non-crystalline InGaZnO₄ formed by cooling at 270 kelvin per picosecond, O atom (bonded to 1 Ga and 3 Zn at 1.95 to 2.15 Å), sample 5, generated by quenching, no defect introduced / LAK on r²SCAN geometries (remark: such values missed their lab check; a learned potential made the glass) / ¹⁷O quadrupole coupling constant (C_Q) -3.23 MHz